DFT results

Ga4AlN5 (space group R3m); PBEsol (remark: without LO-TO splitting); top optical phonon 772 cm⁻¹
triclinic ordered GaSbTe0.5S1.5Se (space group P1, triclinic), same cell size and shape as Ga2Al2TeS3Se2; PBEsol (remark: without LO-TO splitting); top optical phonon 353 cm⁻¹
orthorhombic GeAsSe (space group Pnna, orthorhombic), ε_biax = +1.5% in the (001) plane; r2SCAN+D3(BJ) (remark: without LO-TO splitting); top optical phonon 317 cm⁻¹
LaNiBi2 (space group P4/nmm); r2SCAN (remark: without LO-TO splitting); top optical phonon 160 cm⁻¹
orthorhombic GaInNAs (space group Pmn21, orthorhombic); r2SCAN (remark: without LO-TO splitting); top optical phonon 559 cm⁻¹
monoclinic Ge3Si6C (space group Cm, monoclinic); MACE-MPA-0 (machine-learned potential) (remark: without LO-TO splitting); top optical phonon 477 cm⁻¹
rhombohedral NbBSe (space group R-3m, rhombohedral), ε_[1-100] = +1.5%, uniaxial; r2SCAN+D3(BJ) (remark: without LO-TO splitting); top optical phonon 674 cm⁻¹
rhombohedral Sn2HfS6 (space group R-3, rhombohedral), 1 GPa; rVV10 (remark: without LO-TO splitting); top optical phonon 317 cm⁻¹
Ir2CuAl4 (space group R-3m); HSE06 (remark: without LO-TO splitting); top optical phonon 368 cm⁻¹
cubic ordered Sc0.75Al0.25N (space group Pm-3m, cubic), 8 GPa; r2SCAN (remark: without LO-TO splitting); top optical phonon 602 cm⁻¹
tetragonal SnAlTi2 (space group I-4m2, tetragonal); PET-OMat-S (machine-learned potential) (remark: without LO-TO splitting); top optical phonon 297 cm⁻¹
trigonal GaSnAgF6 (space group P312, trigonal); PBEsol (remark: without LO-TO splitting); top optical phonon 489 cm⁻¹